Simulation summary

Ag3In2Sn in Cmcm; r2SCAN; interband contribution to ε$_2$ at 0.5 eV: 64; interband contribution to ε$_2$ at 0.75 eV: 49; interband contribution to ε$_2$ at 1 eV: 42; interband contribution to ε$_2$ at 1.25 eV: 39; interband contribution to ε$_2$ at 1.5 eV: 35; interband contribution to ε$_2$ at 2 eV: 19
Ra$_3$Tl$_4$O$_9$ in R32; r2SCAN; hull distance: 38 meV per atom; cohesion energy: 3.91 eV per atom; mass per unit volume: 9.78 g/cm^3; formation enthalpy with spin-orbit coupling: -1.493 eV per atom
Cu$_7$AgF$_{12}$ in R-3; r2SCAN+U; orbital-resolved DOS at E$_F$ for Ag 4d (eV⁻¹ per Ag atom): 0.017; orbital-resolved DOS at E$_F$ for Cu 3d (eV⁻¹ per Cu atom): 1.24; orbital-resolved DOS at E$_F$ for F 2p (eV⁻¹ per F atom): 0.13
Ir$_4$SrSi$_2$ in P4$_2$/mnm, Mössbauer hyperfine parameters of 193Ir; r2SCAN; Ir Mössbauer isomer shift with respect to iridium metal: -0.12 mm/s